| Compound | System | Theory | Remark | Energy of the initial state relative to the neutral site alone and H2 in the gas [eV] | Energy of the transition state relative to the neutral site alone and H2 in the gas [eV] | Energy of the final state relative to the neutral site alone and H2 in the gas [eV] |
|---|---|---|---|---|---|---|
| oxygen vacancy near the a-SiO2/β-Ga2O3(-201) interface | 6.1 Å into the β-Ga2O3 from interface 1, total charge 0, reaction: the O vacancy + H2 → 2 H on its cations | HISS | one path at one site in one model; the H2 is bound to the site; not checked against measurements | 2.55 | 2.61 | 0.56 |
| O vacancy near the a-Al2O3/ZnO(11-20) interface | 5.3 Å into the amorphous Al2O3 from interface 1, total charge 0, reaction: the O vacancy + H2 → 2 H on its cations | HSE06 | one path at one site in one model; not checked against measurements | 0.45 | 1.21 | -0.60 |